DFT-HSE06 run on Sr2PbH8 (space group C2/m) finished: theoretical bandgap energy = 2.00 eV
DFT-r2SCAN run on ScPdSb2 (space group P4/nmm) finished: theoretical bandgap energy = 0.00 eV
DFT-r2SCAN run on UCoGa (space group P-62m), +2.4% biaxial strain in the (0001) plane (remark: doubtful) finished: theoretical bandgap energy = 0.00 eV; vs lab value: unstrained UCoGa (ZrNiAl type, P-62m): band gap = 0 eV (a metal, no gap)
DFT-HSE06 run on orthorhombic Ti3FeO6 (space group Cmc21) (remark: doubtful) finished: theoretical bandgap energy = 0.86 eV
WC run on orthorhombic Mg3Pd2Zn (space group Cmmm), at the lattice parameters of Mg3Au2Zn finished: theoretical bandgap energy = 0.00 eV
DFT-HSE06 run on hexagonal aluminum antimonide (space group P63/mmc) finished: theoretical bandgap energy = 0.00 eV; vs lab value: AlSb (F-43m): band gap = 1.6 eV (300 K)
DFT-HSE06 run on monoclinic SnGe5SeTe5 (space group Cm) finished: theoretical bandgap energy = 0.73 eV
DFT-PBEsol run on V2FeNi5 (space group Cmmm), on the lattice of V2FePt5 (remark: doubtful) finished: theoretical bandgap energy = 0.00 eV
evGW0@PBEsol run on orthorhombic MgZn5S6 (space group C222), [001] axis strained uniaxially by -3% finished: theoretical bandgap energy = 3.69 eV
MS-PBEl run on rhombohedral Sn3Zn2Te5 (space group R-3m), pressure: 2 GPa finished: theoretical bandgap energy = 0.00 eV
DFT (LDA) run on ZrTi2WC4 (space group C2/m) finished: theoretical bandgap energy = 0.00 eV
DFT-r2SCAN run on NiRu2Cu5 (space group Pmmm) finished: theoretical bandgap energy = 0.00 eV
DFT (LDA) run on rhombohedral tellurium (space group R-3), pressure: 1 GPa finished: theoretical bandgap energy = 0.00 eV; vs lab value: Te (hexagonal) at ambient pressure: band gap = 0.32 eV (300 K, direct)
DFT-HSE06 run on rhombohedral BiNi2GaO6 (space group R3) finished: theoretical bandgap energy = 1.09 eV
PBEsol+SOC run on monoclinic V3SnO8 (space group P2) finished: theoretical bandgap energy = 0.00 eV
TPSS run on B2 RhAl (space group Pm-3m), +1% biaxial strain in the (110) plane finished: theoretical bandgap energy = 0.00 eV
r2SCAN+D3(BJ) run on monoclinic B2Br3I3 (space group Pm), pressure: 8 GPa finished: theoretical bandgap energy = 2.27 eV
r2SCAN+D3(BJ) run on trigonal TiZr3SSe7 (space group P3m1), biaxially strained by +1.2% in the (0001) plane finished: theoretical bandgap energy = 0.30 eV
sX-LDA run on Cu6Si2O7 (space group C2/m) finished: theoretical bandgap energy = 1.88 eV
TM run on orthorhombic Ba2VO3H (space group Immm), pressure: 6 GPa finished: theoretical bandgap energy = 0.62 eV
DFT-PBEsol run on hexagonal La3RhCd3Sn2 (space group P-62m), at the lattice parameters of La3RhIn3Sn2 finished: theoretical bandgap energy = 0.00 eV
OFR2 run on orthorhombic MgRuIn (space group Amm2), biaxially strained by -3.6% in the (001) plane finished: theoretical bandgap energy = 0.00 eV
optB88-vdW run on tetragonal MnFe2Pt2Ni5 (space group P4mm) finished: theoretical bandgap energy = 0.00 eV
DFT-HSE06 run on monoclinic CaSn2O5 (space group C2/c) finished: theoretical bandgap energy = 3.31 eV